DFT results

| Compound | Case | Theory | Remark | Binding energy Eb of the carbon 1s level with respect to the vacuum level of the surface without adsorbates (calibrated to one measured line) [eV] |
|---|---|---|---|---|
| hydroxylated α-cristobalite SiO2(101) (single silanols, 4.9 OH/nm²) | C atom (in a molecule with no bond to the surface; bonded to 3 H and N; one of 8 alike) of intact adsorbed Mo(NMe2)4, coverage = 0.61/nm2 | r2SCAN ΔSCF on r2SCAN+rVV10 geometries | its lab check passed, but had no case like this | 290.66 |
| HfO2 (amorphous, 6.7 surface F per nm²) | C atom (bonded to 3 H and Ga, and to Hf of the surface) of intact adsorbed GaMe3, coverage = 0.84/nm2 | HSE06 ΔSCF on r2SCAN+rVV10 geometries | its lab check passed, but had no case like this; one small patch, and a learned potential made the glass; the surface is metastable, as it has a lower form | 289.44 |